Within DFT (PBEsol), cubic Mo3Pt in No. 223 (in the unit cell of Nb3Pt) is found to have a computed E_gap of 0.00 eV. Experiment gives unstrained Mo3Pt (A15, Pm-3n) a band gap of 0 eV (a metal, no gap). hexagonal CoMoN2 in No. 194 was studied in DFT (r2SCAN) (remark: without LO-TO splitting), where its highest phonon wavenumber at q = 0 (without LO–TO splitting) equals 702 cm^-1. Within AM05, tetragonal Ag2O4PTl in No. 121 is found to have a m_e* of 0.52 m0. orthorhombic Bi3O4Se2Y in No. 38 (+0.5% isotropic strain within the (001) plane) was studied in DFT (r2SCAN), where its lowest zone-center optical phonon frequency (negative if imaginary) equals 42.30 cm^-1, its one-third of the trace of the high-frequency dielectric tensor equals 9.074 and its polarization-averaged long-wavelength refractive index equals 3.012. Within DFT (r2SCAN), scheelite-type YVO4 in I41/a (-2% biaxial strain in the (100) plane) is found to have a computed E_gap of 3.10 eV. As measured, unstrained YVO4 (I41/amd) has a band gap of 3.7 eV (phosphor host, Eu activated). Ba4SbBiO in I4mm was studied in hybrid DFT (HSE06), where its volume per atom equals 37.2 Å³ per atom. Within DFT-LDA, CdI2-type Se2Sn (under +2.25% shear between [11-20] and [0001]) is found to have a computed smallest direct gap of 0.673 eV. In the lab, unstrained Se2Sn (CdI2 type, P-3m1) shows a smallest direct gap of 1.62 eV (single crystal, 300 K, forbidden direct transitions, optical absorption edge). rhombohedral Al3BGaSb5 in No. 160 was studied in DFT (r2SCAN), where its calculated density equals 4.714 g/cm^3, its nearest-neighbor distance averaged over all atoms equals 2.549 Å, its lattice parameter a equals 4.242 Å, its length of lattice vector c equals 52.24 Å and its mean first-shell distance ⟨R⟩ for the Sb site equals 2.601 Å. La3As2Bi in P-3m1 was studied in DFT (PBEsol), where its lowest zone-center optical phonon frequency (negative if imaginary) equals 70.54 cm^-1. orthorhombic ordered Zr0.5Ti1.5Pd in No. 38 was studied in DFT (r2SCAN), where its average DOS within approximately ±0.4 eV of the Fermi level equals 0.723 states/eV per atom, its Γ-point frequency of the computational cell's topmost phonon branch equals 289.9 cm^-1 and its mixing energy relative to Zr2Pd and Ti2Pd in the I4/mmm structure equals 29.15 meV atom⁻¹. tetragonal AlCoCu in No. 107 (uniaxial [110] strain of -1.2%) was studied in DFT (r2SCAN), where its volume per atom equals 11.5 Å³ per atom. Within PET-MAD-S 1.6 (machine-learned potential), monoclinic Br2Cs2I4Th in No. 12 (remark: without LO-TO splitting) is found to have a highest phonon wavenumber at q = 0 (without LO–TO splitting) of 182 cm^-1.